Calculated properties

compound & symmetry & functional & reflectance (λ = 450 nm) [%] & reflectance (λ = 550 nm) [%] & reflectance (λ = 633 nm) [%] & reflectance (λ = 650 nm) [%] \\
\hline
PtGaSb & F$\bar{4}$3m & r²SCAN & 56 & 50 & 44 & 43 \\
La2Re3B7 & Pcca & r²SCAN & 48 & 49 & 52 & 51 \\
Ca8LaPt6 & R-3 & r²SCAN & 43 & 29 & 47 & 52 \\
Y$_3$Mg$_3$RhPt$_2$ & P$\bar{6}$2m & r²SCAN & 46 & 50 & 58 & 61 \\
Hf$_2$Ni$_6$Pt & C2/m & r²SCAN & 56 & 56 & 58 & 59 \\
MgCrAu$_6$ & P4/mmm & r²SCAN & 53 & 63 & 72 & 73 \\
Cu$_2$AsTeSe$_2$ & Cmc2$_1$ & r²SCAN & 43 & 40 & 35 & 35 \\
La$_4$Bi$_2$PS & Imma & r2SCAN+rVV10 & 36 & 33 & 31 & 31 \\
Pd3PtB & Immm & r²SCAN & 51 & 59 & 63 & 64 \\
Y$_2$FeB & R3m & r2SCAN+rVV10 & 55 & 59 & 54 & 54 \\
La$_7$C$_2$Bi$_3$ & Cmmm & r2SCAN+rVV10 & 44 & 40 & 39 & 39 \\
NiPt$_6$Si$_2$ & C2/m & r²SCAN & 54 & 60 & 65 & 65 \\